Calculated properties

A Ni-for-Sb substitution in LaSb3O9 (Cmcm, no. 63) (site 8f at 0 0.38 0.59) was studied in HSE06, where its (0/−) level relative to the valence band maximum equals 1.12 eV, its (0/−) level's depth below the conduction band minimum equals 2.39 eV, its (−/2−) level relative to the valence band maximum equals 1.95 eV, its (−/2−) level's depth below the conduction band minimum equals 1.56 eV, its (2−/3−) level relative to the valence band maximum equals 2.79 eV and its (2−/3−) level's depth below the conduction band minimum equals 0.72 eV. Interstitial Sn in CaSnO3 (Pnma, no. 62) was studied in HSE06 (remark: further charges may be stable), where its (4+/2+) level relative to the valence band maximum equals 2.34 eV, its (4+/2+) level's depth below the conduction band minimum equals 1.85 eV, its (2+/+) level relative to the valence band maximum equals 4.10 eV, its (2+/+) level's depth below the conduction band minimum equals 0.09 eV, its (+/0) level relative to the valence band maximum equals 4.16 eV and its (+/0) level's depth below the conduction band minimum equals 0.02 eV. An O-site vacancy in Mg3Al14O24 (Cm, no. 8) (site 2a at 0.27 0 0.63) was studied in r²SCAN with HSE06 band edges (remark: further charges may be stable), where its (2+/+) level relative to the valence band maximum equals 2.89 eV, its (2+/+) level's depth below the conduction band minimum equals 3.54 eV, its (+/0) level relative to the valence band maximum equals 3.81 eV and its (+/0) level's depth below the conduction band minimum equals 2.63 eV. Within r²SCAN with HSE06 band edges, a K-for-Ba substitution in Ba5Re3O15Cl (P63cm, no. 185) (site 6c at 0.26 0 0.24) is found to have a (0/−) level relative to the valence band maximum of 1.09 eV and a (0/−) level's depth below the conduction band minimum of 3.01 eV. Within HSE06, La on Hf's site next to Sr on Hf's site in monoclinic HfO2 (P21/c) (remark: the host may rearrange around La_Hf–Sr_Hf(-1)) is found to have a (−/3−) level relative to the valence band maximum of 1.61 eV and a (−/3−) level's depth below the conduction band minimum of 4.08 eV. Interstitial Si in Bi2Si3O9 (P63/m) was studied in r²SCAN with HSE06 band edges, where its (4+/2+) level relative to the valence band maximum equals 2.68 eV, its (4+/2+) level's depth below the conduction band minimum equals 2.40 eV, its (2+/+) level relative to the valence band maximum equals 3.30 eV, its (2+/+) level's depth below the conduction band minimum equals 1.79 eV, its (−/2−) level relative to the valence band maximum equals 4.76 eV and its (−/2−) level's depth below the conduction band minimum equals 0.32 eV. A Te-site vacancy in LaAgOTe (P4/nmm, no. 129) was studied in HSE06, where its (2+/0) level relative to the valence band maximum equals 0.54 eV, its (2+/0) level's depth below the conduction band minimum equals 1.85 eV, its (0/−) level relative to the valence band maximum equals 1.82 eV and its (0/−) level's depth below the conduction band minimum equals 0.58 eV. Mg on Y's site in YAlTeO6 (P-31c) was studied in HSE06 (remark: further charges may be stable), where its (+/0) level relative to the valence band maximum equals 0.34 eV, its (+/0) level's depth below the conduction band minimum equals 5.30 eV, its (0/−) level relative to the valence band maximum equals 0.93 eV and its (0/−) level's depth below the conduction band minimum equals 4.71 eV. Within DD-RSH-CAM, a Sn-for-Bi substitution in Sr2BiV3O11 (P-1, no. 2) is found to have a (+/0) level relative to the valence band maximum of 2.81 eV and a (+/0) level's depth below the conduction band minimum of 2.60 eV. An O-for-Cl substitution in C13H11ClCuN3 (Cmc21, no. 36) was studied in HSE06 (remark: further charges may be stable), where its (0/−) level relative to the valence band maximum equals 2.06 eV and its (0/−) level's depth below the conduction band minimum equals 0.41 eV. Within HSE06, a defect pair of a Si-site vacancy and a C-for-Si substitution in β-Si3N4 (remark: the host may rearrange around C_Si–v_Si(-1); the host may rearrange around C_Si–v_Si(-2); C_Si–v_Si can rearrange into a lower defect) is found to have a (−/2−) level relative to the valence band maximum of 2.29 eV and a (−/2−) level's depth below the conduction band minimum of 3.49 eV. Mg on Cu's site in SrCuScSe3 (P21/m) was studied in HSE06, where its (+/0) level relative to the valence band maximum equals 1.27 eV and its (+/0) level's depth below the conduction band minimum equals 0.03 eV. Interstitial Er in xenotime ErPO4 was studied in HSE06 (remark: 4f levels left out), where its (3+/+) level relative to the valence band maximum equals 4.11 eV, its (3+/+) level's depth below the conduction band minimum equals 3.98 eV, its (+/−) level relative to the valence band maximum equals 5.39 eV, its (+/−) level's depth below the conduction band minimum equals 2.69 eV, its (−/3−) level relative to the valence band maximum equals 6.67 eV and its (−/3−) level's depth below the conduction band minimum equals 1.42 eV. Within HSE06, a La-for-Sr substitution in Aurivillius-phase SrBi2Nb2O9 (Cmc21, no. 36) (remark: further charges may be stable) is found to have a (+/0) level relative to the valence band maximum of 3.17 eV and a (+/0) level's depth below the conduction band minimum of 0.47 eV. Within HSE06, a N-for-O substitution in Pb3ZrTi2O9 (Pmm2, no. 25) (site 1c at 0.5 0 0.65) is found to have a (3+/2+) level relative to the valence band maximum of 0.22 eV and a (3+/2+) level's depth below the conduction band minimum of 3.17 eV. H in an interstitial position in titanite-type CaAlSiO4F was studied in r²SCAN with HSE06 band edges, where its (+/−) level relative to the valence band maximum equals 4.66 eV and its (+/−) level's depth below the conduction band minimum equals 2.61 eV.